1. β-Si3N4(0001) with 6.0 NH2 and 6.0 NH per nm², etch step (*N)2(*NH)GeF + HCl(g) → (*N)2GeClF···*NH2 (HCl adding across the Ge-N back bond (to *NH); Ge in place of the reacting Si atom), 1.50 nm² cell: HSE06-D3(BJ)//r2SCAN+rVV10 (remark: not checked against measurements; a proton is already shared or passed in the adsorbed state) adsorption energy ΔE_ads of the unreacted species (more negative = more strongly bound) -1.11 eV
2. amorphous mixed oxide of indium, gallium and zinc in the atomic proportions 3:2:1, O atom (bonded to 3 In and 1 Ga; 2.59 Å from the defect) at an O vacancy (charge +2; the missing O was bonded to 1 In, 2 Ga and 1 Zn; nearest metals In at 2.3 Å, Ga at 2.3 Å, Ga at 2.4 Å, Zn at 2.9 Å and Ga at 3.0 Å): HSE06 on r2SCAN geometries (remark: such values missed their lab check; a learned potential made the glass) C_Q(¹⁷O) -2.18 MHz
3. amorphous In-Ga-Zn oxide (In:Ga:Zn = 1:3:6), O atom (bonded to 2 Ga and 1 Zn; to 2 Ga and 2 Zn without the defect; 3.24 Å from the defect) at an O vacancy (charge 0; the missing O was bonded to 1 Ga and 3 Zn; nearest metals Zn at 1.7 Å, Zn at 1.7 Å, Zn at 1.9 Å, Ga at 2.1 Å and Ga at 3.3 Å): LAK on r2SCAN geometries (remark: such values missed their lab check; a learned potential made the glass) C_Q(¹⁷O) 3.68 MHz
4. Ga dangling bond back-bonded to three N atoms near the interface of SiO2 on the polar faces of Al0.25Ga0.75N, 0.6 Å into the Al0.25Ga0.75N from interface 1, the metal face, (0001), of Al0.25Ga0.75N against SiO2, total charge 0, reaction: among the atoms of Ga-H + NH3, a step that breaks Ga-H, Ga-O and N-H and forms Al-N, Al-H, Ga-O and H-H: HISS (remark: one path at one site in one model; a more direct path may be much lower; the H2 is bound to the site; not checked against measurements) forward barrier height 2.10 eV, energy of the transition state relative to the final state 0.71 eV
5. clean Si0.25Ge0.75(001)-2×1, band of the Si-P stretch of PH2 bonded to Si (mixed with the motion of the slab's own bonds; one mode per cell) at the reacting site after the step PH3(g) → PH2* + H* (at the two atoms of one dimer (bare Si and bare Si)), 2.5 nm² cell: rev-vdW-DF2 (remark: not checked against measurements; the product may have lower forms) IR intensity per cell with the field normal to the surface 2.3 km/mol
6. amorphous indium gallium oxide with an atomic In:Ga ratio of 3:1, In atom (bonded to 6 O; 3.85 Å from the defect) at an O vacancy holding one H (charge -1; as H on metal; the missing O was bonded to 3 In and 1 Ga; nearest metals In at 1.9 Å, In at 2.0 Å, Ga at 2.1 Å, In at 2.7 Å and Ga at 3.7 Å): LAK on r2SCAN geometries (remark: such values missed their lab check, which had only other elements; a learned potential made the glass; it may ionize in a larger cell; metals trap two of the electrons, and in HSE06 such forms are almost never as stable as charge +1; the sign means little, as η is near 1) nuclear quadrupole interaction constant C_Q(¹¹⁵In) 112 MHz
7. gaseous PH2Ph, name: phenylphosphine: binary-encounter-Bethe (BEB) theory on G0W0 levels//ωB97X-D3(BJ) (remark: not checked against measurements) electron collisional ionisation rate coefficient in a Maxwellian plasma with kT_e = 2 eV 6.5e-16 m³/s, electron collisional ionisation rate coefficient in a Maxwellian plasma with kT_e = 3 eV 4.8e-15 m³/s, electron collisional ionisation rate coefficient in a Maxwellian plasma with kT_e = 5 eV 2.9e-14 m³/s, electron collisional ionisation rate coefficient in a Maxwellian plasma with kT_e = 10 eV 1.4e-13 m³/s
8. amorphous In-Zn oxide (In:Zn = 1:1), In atom (bonded to 5 O; 2.88 Å from the defect) at an O vacancy holding one H (charge +1; as H on metal; the missing O was bonded to 3 In and 1 Zn; nearest metals Zn at 1.8 Å, In at 2.2 Å, In at 2.3 Å, In at 2.8 Å and In at 2.9 Å): HSE06 on r2SCAN geometries (remark: such values missed their lab check, which had only other elements; a learned potential made the glass) nuclear quadrupole interaction constant C_Q(¹¹⁵In) 84 MHz
9. (111) face of Si with one Si–H bond per top-layer atom, ordered monolayer of the alkene C8H3F5 (Si-H* + R-CH=CH2 → Si-CH2CH2R*, R = pentafluorophenyl), grafting density 3.91 molecules/nm², 2 per simulation cell: r2SCAN+rVV10 on rev-vdW-DF2 geometries (remark: this kind of calculation missed its lab check; such changes were mostly too negative) ΔΦ (vacuum level shift, no band bending) 1.01 eV
10. Mo(110)/m-HfO2(010)/Mo(110) MIM structure with 5.6 added oxygen atoms per nm², O atom (bonded to 2 Hf at 2.00 to 2.07 Å and 1 Mo at 2.20 Å; 2.8 Å from the defect's centre; 2.0 Å into the monoclinic HfO2(010) from the electrode's outer plane) at Si on Mo's site (0.4 Å into the electrode from the electrode's outer plane) in a stack: LAK ΔSCF on r2SCAN geometries (remark: atoms' shifts narrowly missed their lab check; one small model of the interface; includes a wider rearrangement of the stack; the oxide's binding energies are probably too high) O 1s CEBE (zero at E_F, scale calibrated to one measured line) 529.96 eV
11. bare rutile TiO2(110), ordered monolayer of the thiol C7H8S (R-SH → RS* + H*, R = benzyl, H* on a surface anion): BEEF-vdW on rev-vdW-DF2 geometries (remark: this kind of calculation missed its lab check; sensitive to the slab's thickness; at one density or more, not every molecule is bonded to the surface; at one density or more, protons moved, so the layer isn't quite the equation's product) optimal packing density among 2.61, 3.49 and 5.23 (lowest energy per molecule) 3.49 molecules/nm²
12. CF2C(O)CHC(CF3)O* → CF3C(O)CHC(CF)O* + F* step on the (001) face of Al/Cu-terminated η2-CuAl, indexed with b < c < a: rev-vdW-DF2 (remark: this method missed its lab check; no saddle, as the path falls straight to the products) top of the proposed energy profile, referenced to the adsorbed reactant 0.08 eV
13. rhombohedral LaAlO3 (R-3c), Sr on La's site next to interstitial H, charge 0, C1 symmetry, atom: the defect's H, with 1 O, 1 Sr and 1 La as neighbours: DFT-r2SCAN Einstein wavenumber ν̃_E in the stiffest direction with the remaining atoms held fixed 3170 cm⁻¹, ν̃_E (intermediate-stiffness axis, all other atoms fixed) 1130 cm⁻¹, lowest principal Einstein frequency of the atom with the rest of the lattice held fixed 994 cm⁻¹
14. interfacial diffusion of Ar along the Ti-terminated Rh(111)–TiN(111) coincidence boundary, 16:13 surface unit cells, twist angle 13.9°, in-plane strain in TiN of -0.4% and -0.4%: DFT-r2SCAN (remark: this method missed its lab check; an idealized interface) relative energy of substitutional Ar, referenced to the most stable Ar state there 0.00 eV, ΔE(Ar_Rh–V_Rh) vs. the lowest-energy Ar configuration there 0.23 eV
15. hydroxylated monoclinic ZrO2(-111) surface (4.5 bridging OH/nm²), surface O atom (bonded to 3 Zr, and to Zr of the adsorbate; 0.8 Å below the adsorbate-free surface's top heavy atom) beside intact adsorbed Zr(NEtMe)4, at a coverage of 0.75/nm²: PBEsol ΔSCF on r2SCAN+rVV10 geometries (remark: its lab check passed, but had no case like this; a bond of the surface opens) O 1s BE (vs. E_vac of the adsorbate-free surface, one-point calibration to experiment) 534.71 eV, O 1s chemical shift referenced to the substrate's own O 1s line -0.12 eV
16. gas-phase dissociative electron attachment e⁻ + Ni(vtms)(CO)3 → Ni(vtms)(CO)2⁻ + CO, vtms: vinyltrimethylsilane: ωB97M-V//ωB97X-D3(BJ) (remark: not checked against measurements; the double hybrid and the other functionals disagree) thermochemical threshold at 0 K 0.18 eV